PBEsol+D3(BJ) gives MgCd$_{2}$STe$_{2}$(010) [Cm] (8.8 Å thick layer) a conduction band minimum below the vacuum level of 3.58 eV. PET-OMAD-S+D3(BJ) (machine-learned potential) gives a Si substitutional on Sb (site 3 of 4) in InAl$_{5}$As$_{2}$Sb$_{4}$ [P3m1] (substitution level 1/12) a substitution energy of 0.87 eV. DFT (PBEsol) gives Ti substituting for V in Ag2VAsO6 [P-1] (1 in 4) a substitution energy of -0.54 eV. HISS gives WMo2VS8 [P-6m2] a largest on-site spin moment of 1.160 μ_B. DFT (r2SCAN) predicts that a neutral Ca vacancy (next to 12 Au and 4 Sn) in Ca3Au8Sn3 [P-1] (28-atom cell) has an average outward relaxation of the first-neighbor shell around the defect of 0.007 Å and a greatest distance moved by any host atom of 0.138 Å. r2SCAN+D3(BJ) gives SnTe$_{2}$ (tin ditelluride) [P4$_{2}$/nmc] a cell volume per atom of 36.6 Å3/atom. hybrid DFT (HSE06) gives AuSnSb(001) [P2$_{1}$3] (6.6 Å thick layer) (remark: doubtful: the cells may differ in a second way, such as a distortion that only some of them made, so their differences needn't come from the stated change) an electronic DOS in a window of about ±0.2 eV centered on the Fermi energy of 0.189 states/eV per atom. Experimentally, Lu2BiO2 (I4/mmm) has a band gap of 0 eV (ThCr2Si2 type, a metal, no gap). HSEsol predicts that Lu$_{2}$BiO$_{2}$ [I4/mmm] has a calculated E$_{g}$ of 0.00 eV.